Task: estimate the LAK result for ZrSiC2 (space group P3m1) (remark: doubtful: it includes the strain energy of another functional's geometry).
Answer: ΔEf -0.13 eV atom⁻¹

Task: estimate the DFT-PBE result for B4 magnesium oxide.
Answer: frequency of the lowest Γ-point optical mode (negative values denote imaginary frequencies) 185.9 cm⁻¹

Q: What does PW91 give for lithium manganese tantalum oxide (Li2MnTa3O8) (space group R3m) (+3% uniaxial strain along [0001])?
A: The DOS within ~0.4 eV of EF is 0.281 states/eV per atom, the spin polarization ratio near the Fermi energy is 7.09 % and the highest spin moment of any atom is 4.027 μB.

Q: What does DFT (r2SCAN) give for CdHgSe2 (space group P3m1) (-1% biaxial strain in the (0001) plane)?
A: The E_strain is 1.653 meV/atom and the average in-plane stress (tensile positive) is -0.837 GPa.

Task: estimate the PET-MAD-S 1.6 (machine-learned potential) result for iridium germanide (Ir3Ge7) (space group Im-3m) (+1% uniaxial strain along [001]).
Answer: E_strain 0.991 meV/atom and uniaxial normal stress (compression negative) 1.816 GPa

Task: estimate the rigid-ion Morse (force field) result for barium titanium tin oxide (Ba2TiSnO6) (space group P4/mmm).
Answer: volume per atom 13.4 Å³/atom

Q: What does DFT-PBE give for lead bismuth tantalum oxide (Pb2BiTaO6) (space group R-3) (remark: without LO-TO splitting)?
A: The highest optical phonon frequency at Γ is 721 cm⁻¹.

Q: What does DFT-PBE give for Zn2SbI (space group P-6m2)?
A: The DOS(EF) is 0.308 states/eV per atom and the Fermi velocity averaged over the Fermi surface is 6.868 10⁵ m/s.